Computed values

Sc<sub>4</sub>NiTe (P2<sub>1</sub>/m)
functional: r2SCAN meta-GGA
bulk modulus B<sub>0</sub>: 78 GPa

SrNi4O8 (R-3m)
functional: r2SCAN+U+rVV10
atomic volume: 13 Å³/atom

W<sub>3</sub>B<sub>2</sub> (P4/mbm)
functional: r2SCAN meta-GGA
bulk modulus B<sub>0</sub>: 350 GPa

Cu<sub>2</sub>CdSnTeSe<sub>3</sub> (Cm)
functional: HSE06 hybrid DFT
calculated smallest direct gap: 0.60 eV
bandgap calculated with spin–orbit coupling (SOC): 0.50 eV

Nd2CoSb4 (P-4m2), (103) surface
functional: r2SCAN+rVV10
E<sub>surf</sub>: 1.1 J m-2

Y<sub>3</sub>Ag (Pnma)
functional: r2SCAN meta-GGA
theoretical density: 5.34 g cm⁻³
E<sub>compound</sub> − E<sub>competing</sub> phases: 33 meV per atom
cohesive energy E<sub>c</sub>: 3.94 eV per atom
D(E<sub>F</sub>): 0.64 per eV per atom

Sc<sub>2</sub>PdGe (P2<sub>1</sub>/m), (001) facet
functional: r2SCAN meta-GGA
electron work function: 2.8 eV

Mg<sub>2</sub>HgS<sub>3</sub> (Fdd2)
functional: a calculation of effective masses (r2SCAN on HSE06's structure, without spin-orbit coupling)
magnitude of the exchange splitting of the conduction band edge: 0.00 eV
energy separation to the next conduction band at the CBM: 1.12 eV
minimum energy spacing between the highest and second-highest valence bands near the band edge: 0.00 eV
effective hole mass m<sub>h</sub>* along the direction of smallest mass: 0.84 m₀
hole effective mass in the heaviest direction: 7.86 m₀
energy separation between the VBM and the opposite-spin valence band edge: 0.00 eV

beta-trisilicon tetranitride
functional: derived from a search for surface states (r2SCAN)
surface-to-bulk band gap ratio (semilocal DFT): 47 %

Mg<sub>2</sub>P<sub>2</sub>Se<sub>6</sub> (R-3)
functional: HSE06+D3
calculated bandgap energy: 3.0 eV

Hf<sub>2</sub>GaSb<sub>3</sub> (P-4m2), (110) facet
functional: r2SCAN+rVV10
E<sub>surf</sub>: 1.3 J m-2

Rb<sub>4</sub>LaSb<sub>3</sub>O<sub>8</sub> (P-3m1), no spin
functional: r2SCAN meta-GGA
theoretical density: 4.78 g cm⁻³
cohesive energy E<sub>c</sub>: 4.32 eV per atom

Hf<sub>2</sub>SnSb<sub>3</sub> (P-4m2), (100) facet
functional: r2SCAN+rVV10
remark: perhaps lowered by a distortion
E<sub>surf</sub>: 1.1 J m-2

Zr<sub>3</sub>P (P4<sub>2</sub>/n), (310) facet
functional: r2SCAN meta-GGA
electron work function: 3.2 eV

MgSbF<sub>5</sub> (P2<sub>1</sub>/c), (011) facet
functional: r2SCAN+rVV10
E<sub>surf</sub>: 0.5 J m-2

HgCd2Te3 (Cc)
functional: a fit to the RPA's screening (on r2SCAN's bands)
range-separation parameter of the model dielectric function: 1.12 Å⁻¹

MgZnSn<sub>2</sub>As<sub>4</sub> (I-4), Li<sub>i</sub>
functional: a hydrogen-like model (on r2SCAN+rVV10's band mass)
remark: a hydrogen-like estimate
donor level below the CBM: 0.01 eV
depth of the deepest CTL from the closest band edge: 0.01 eV

V6CrSi (Pm-3)
functional: r2SCAN meta-GGA
total magnetic moment per atom: 0.0 μ_B/atom

YAlS<sub>3</sub> (Ama2)
functional: r2SCAN+rVV10
theoretical density: 2.78 g cm⁻³
E<sub>compound</sub> − E<sub>competing</sub> phases: 65 meV per atom
cohesive energy E<sub>c</sub>: 5.26 eV per atom

Ga<sub>7</sub>BN<sub>8</sub> (Cm)
functional: r2SCAN meta-GGA
bulk modulus B<sub>0</sub>: 209 GPa

SnHPO<sub>3</sub> (stannous phosphite) (Cc)
functional: r2SCAN+rVV10
bulk modulus B<sub>0</sub>: 22 GPa

KAu<sub>2</sub>Bi<sub>4</sub> (P4<sub>2</sub>/mnm)
functional: r2SCAN+rVV10
rigidity modulus: 14 GPa
Young's modulus E: 38 GPa

Ba8Sb4H2O (I4/mmm), (001) surface
functional: r2SCAN+rVV10
E<sub>surf</sub>: 0.4 J m-2

Ta<sub>7</sub>Mo<sub>5</sub> (P4/mmm), (106) facet
functional: r2SCAN meta-GGA
E<sub>surf</sub>: 2.8 J m-2

YNi5 (P6/mmm)
functional: r2SCAN meta-GGA
total magnetic moment per atom: 0.3 μ_B/atom

CdZnSi2As4 (I-4)
functional: an optimally tuned hybrid (PBE-based)
tuned amount of Fock exchange in the short range: 25.6 %
Wannier spread Ω of the orbital used for tuning: 3.55 Å²

Lu<sub>6</sub>Ge<sub>4</sub>O<sub>17</sub> (P2/c)
functional: DD-r2SCANH with spin-orbit coupling
calculated bandgap energy: 6.8 eV

Ti<sub>4</sub>As<sub>3</sub> (I-43d)
functional: r2SCAN meta-GGA
atomic volume: 16 Å³/atom

Mg<sub>16</sub>GaAl<sub>12</sub> (I-43m)
functional: r2SCAN meta-GGA
atomic volume: 20 Å³/atom

TlHf2N (P63/mmc, No. 194)
functional: r2SCAN meta-GGA
heat of formation: -1.0 eV per atom

AgZn<sub>3</sub>GaS<sub>5</sub> (P1)
functional: HSE06 hybrid DFT
calculated smallest direct gap: 2.91 eV
bandgap calculated with spin–orbit coupling (SOC): 2.90 eV

Bi<sub>2</sub>CuFeO<sub>6</sub> (P2<sub>1</sub>/c)
functional: r2SCAN+U
bulk modulus B<sub>0</sub>: 169 GPa